## CaC2 in I4/mmm
r²SCAN+SOC results
relaxation-time-normalized electrical conductivity of the undoped crystal at 900 K: 0.00047 ×10¹⁸ per Ω m s

## hexagonal Na3As in P63/mmc
r²SCAN+SOC results
remark: The undoped crystal's own electrons and holes change the coefficient by 10 μV/K or more up to 10¹⁸ per cm³ at 600 K and up to 10¹⁹ at 900 K, and the second set's often at heavier doping and lower temperature too. Those values, of which some even have their sign reversed, hang on the gap, and on giving electrons and holes the same relaxation time. r2SCAN usually makes a gap too narrow. HSE06 gives these bands a gap of 0.66 eV
relaxation-time-normalized electrical conductivity of the undoped crystal at 600 K: 0.016 ×10¹⁸ per Ω m s
relaxation-time-normalized electrical conductivity of the undoped crystal at 900 K: 0.21 ×10¹⁸ per Ω m s

## Sr2ZnSbP in Cmc21
HSE06+SOC results
c-axis electrical conductivity per relaxation time σ/τ of the undoped material at 300 K: 7.2e-06 ×10¹⁸ per Ω m s
c-axis electrical conductivity per relaxation time σ/τ of the undoped material at 600 K: 0.0083 ×10¹⁸ per Ω m s
c-axis electrical conductivity per relaxation time σ/τ of the undoped material at 900 K: 0.11 ×10¹⁸ per Ω m s

## tetragonal ZnIn2SnSb4 in I-42m
r²SCAN+SOC results
remark: The undoped crystal's own electrons and holes change the coefficient by 10 μV/K or more up to 10¹⁹ per cm³ at 300 K, up to 10¹⁹ at 600 K and up to 10²⁰ at 900 K, and the second set's often at heavier doping and lower temperature too. Those values, of which some even have their sign reversed, hang on the gap, and on giving electrons and holes the same relaxation time. r2SCAN usually makes a gap too narrow. HSE06 gives these bands a gap of 0.22 eV
relaxation-time-normalized electrical conductivity of the undoped crystal at 300 K: 0.33 ×10¹⁸ per Ω m s
relaxation-time-normalized electrical conductivity of the undoped crystal at 600 K: 1.2 ×10¹⁸ per Ω m s
relaxation-time-normalized electrical conductivity of the undoped crystal at 900 K: 2.8 ×10¹⁸ per Ω m s